Simulation summary

Calculations on cobalt disilicide (111) (Fm3̄m) on top of molybdenum disulfide (0001) (R3m) with r²SCAN+rVV10 (remark: this method failed a lab check: work of separation) yield a work of separation of 0.378 J/m².

Calculations on a-Al₀.₆Sr₀.₄O₁.₃ on a gallium nitride substrate with DFT-r2SCAN (remark: a learned potential made the glass) yield an insulator density of 3.49 g/cm³ and an insulator's optical permittivity of 2.75.

Calculations on Zr₂Ru₅SiB₂ (P4/mbm) with DFT-r2SCAN yield an energy of formation of -0.77 eV/atom.

With r²SCAN+rVV10, we obtain for actinium oxybromide (001) (P4/nmm) on top of cadmium tin phosphide (100) (I4̄2d) a work of separation of 0.287 J/m², a shortest distance across of 3.21 Å and an interface dipole of 0.132 eV.

Calculations on distrontium silicide (100) (Pnma) on top of zinc oxide (101̄0) (P6₃mc) with r²SCAN+rVV10 yield a work of separation of 1.64 J/m², a shortest distance across of 2.38 Å and an interface dipole of -1.96 eV.

With r²SCAN+rVV10, we obtain for platinum silicide (011) (Pnma) on top of RbSmSe₂(112̄0) (R3̄m) a shortest distance across of 2.29 Å and an interface dipole of 1.76 eV.

With r²SCAN+rVV10, we obtain for scandium(III) sulfide (001) (Fddd) on top of magnesium germanide (110) (Fm3̄m) a work of separation of 0.705 J/m², a shortest distance across of 2.62 Å and an interface dipole of 0.297 eV.

With r²SCAN+rVV10, we obtain for cobalt aluminide (100) (Pm3̄m) on top of bismuth oxyiodide (001) (P4/nmm) a shortest distance across of 2.55 Å and an interface dipole of -0.172 eV.

With r²SCAN+rVV10 with HSE06 band edges, we obtain for tantalum(110) (Im3̄m) on top of silver aluminum selenide (101) (I4̄2d), fit 2 (remark: this method failed a lab check: a barrier's change between two metals on one substrate) an electron barrier of 0.364 eV and a hole barrier of 1.95 eV.

Calculations on tantalum borate (100) (I4₁/amd) on top of BaPdS₂(110) (Cmcm) with r²SCAN+rVV10 yield a work of separation of 0.451 J/m², a shortest distance across of 2.88 Å and an interface dipole of 0.604 eV.

With r²SCAN+rVV10, we obtain for tantalum monoboride (111) (Cmcm) on top of Sb₂TeSe₂(0001) (R3m) (remark: this method failed a lab check: work of separation) a work of separation of 1.53 J/m².

With r²SCAN+rVV10 with HSE06 band edges, we obtain for niobium(100) (Im3̄m) on top of Ag₂ZnSiS₄(010) (Pc) (remark: this method failed a lab check: a barrier's change between two metals on one substrate) an electron barrier of 1.21 eV and a hole barrier of 1.77 eV.

With HSE06 + spin-orbit coupling, we obtain for the indium arsenide–InAlAs (In fraction 0.75) heterointerface, (110) orientation, at the in-plane lattice constant of In₀.₇₅Al₀.₂₅As an electron barrier from the first layer into the second of 0.275 eV, a hole barrier from the first layer into the second of 0.211 eV, a calculated first layer's gap of 0.361 eV and a calculated second layer's gap of 0.848 eV.

Calculations on Sc₃AlO₆ (R3̄) with evGW0 yield a calculated band gap of 7.73 eV.

With r²SCAN+rVV10, we obtain for niobium monoboride (010) (Cmcm) on top of magnesium oxide (100) (Fm3̄m) a shortest distance across of 2.44 Å and an interface dipole of 2.11 eV.

Calculations on hafnium silicate (101) (I4₁/amd) on top of boron nitride (0001) (P6₃/mmc) with r²SCAN+rVV10 yield a work of separation of 0.541 J/m², a shortest distance across of 2.61 Å and an interface dipole of 0.756 eV.